DFT results

r2SCAN+rVV10 run on bare (111)-oriented copper surface, surface Cu atom (bonded to 11 Cu, and to Al of the adsorbate; 2.0 Å below the adsorbate-free surface's top heavy atom; one of 3 alike) beside the adsorbed product of the step AlMe* → Al* + Me* (earlier: AlMe3 monomer dissociates at its bond to Me, then the fragment gives Me to the face), 1.14 nm⁻² coverage (remark: the product may have lower forms) finished: Cu-Cu bond length (min) = 2.50 angstrom, longest Cu–Cu bond length = 2.55 angstrom, Cu–Al bond length to the adsorbate = 2.65 angstrom